Simulation summary

compound	case	functional	remark	q(EF = E_VBM), 4H-SiC [e]	most stable charge state when EF lies at the CBM of 4H-SiC [e]
interstitial O near the interface of SiO2 on 4H-SiC(1-100)	0.0 Å into the 4H-SiC from interface 2, bonded to 1 C + 1 Si at charge +1, bonded to 2 Si at charge -2	TASK	one site in one model; shallow levels aren't counted; its rebonding leaves an atom further out short of a bond; the defect moves or rebonds away from this site; its depth differs with its charge	0.00	-2